tetragonal BaSr4Au2O8 (barium strontium gold oxide) (#139) / DFT (r2SCAN) / stiffness matrix element C11: 163 GPa / stiffness matrix element C12: 125 GPa / stiffness matrix element C13: 37.4 GPa / stiffness matrix element C33: 181 GPa / stiffness matrix element C44: 24.4 GPa / stiffness matrix element C66: 76.0 GPa
monoclinic ZnFe2(SeO3)4 (#7) / r2SCAN+U / stiffness matrix element C11: 98.7 GPa / stiffness matrix element C12: 36.4 GPa / stiffness matrix element C13: 37.0 GPa / stiffness matrix element C22: 80.2 GPa / stiffness matrix element C23: 38.2 GPa / stiffness matrix element C33: 77.7 GPa